## Cd<sub>5</sub>ZnSSe<sub>5</sub> in R3, (0001) plane strained biaxially by -0.5%
hybrid DFT (HSE06) results
lattice strain Δd/d<sub>0</sub> of the (0001) planes: 0.406 %

## CsBrF<sub>2</sub> in R-3m, (0001) plane strained biaxially by -0.75%
DFT (r2SCAN) results
lattice strain Δd/d<sub>0</sub> of the (0001) planes: 0.496 %

## HgGa4P4Se in R3m, +1.5% biaxial strain in the (0001) plane
hybrid DFT (HSE06) results
lattice strain Δd/d<sub>0</sub> of the (0001) planes: -0.689 %

## beta-As2Te3 in R-3m, +0.8% biaxial strain in the (0001) plane
r2SCAN+D3(BJ) results
lattice strain Δd/d<sub>0</sub> of the (0001) planes: -0.996 %

## Cd<sub>2</sub>ZnTe<sub>3</sub> in P3m1, (0001) plane strained biaxially by +0.5%
hybrid DFT (HSE06) results
lattice strain Δd/d<sub>0</sub> of the (0001) planes: -0.352 %

## Ba<sub>3</sub>Zr<sub>2</sub>PbO<sub>9</sub> in P-3m1, (0001) plane strained biaxially by -1.5%
DFT (r2SCAN) results
lattice strain Δd/d<sub>0</sub> of the (0001) planes: 1.158 %

## rhombohedral lanthanum iron oxide, (0001) plane strained biaxially by +1.2%
DFT (r2SCAN) results
lattice strain Δd/d<sub>0</sub> of the (0001) planes: -0.846 %

## MgTe in R3m, -0.5% biaxial strain in the (0001) plane
DFT (r2SCAN) results
lattice strain Δd/d<sub>0</sub> of the (0001) planes: 0.403 %

## SrCaNI in P-3m1, (0001) plane strained biaxially by -0.5%
DFT (r2SCAN) results
lattice strain Δd/d<sub>0</sub> of the (0001) planes: 0.249 %

## MgHgZn2Te4 in P3m1, -2% biaxial strain in the (0001) plane
hybrid DFT (HSE06) results
lattice strain Δd/d<sub>0</sub> of the (0001) planes: 1.284 %

## CoIr<sub>3</sub>Sb<sub>4</sub>Te<sub>4</sub> in R3, (0001) plane strained biaxially by +1.2%
hybrid DFT (HSE06) results
lattice strain Δd/d<sub>0</sub> of the (0001) planes: -0.723 %

## vacancy-ordered layered perovskite caesium bismuth bromide, (0001) plane strained biaxially by +1.5%
hybrid DFT (HSE06) results
lattice strain Δd/d<sub>0</sub> of the (0001) planes: -1.056 %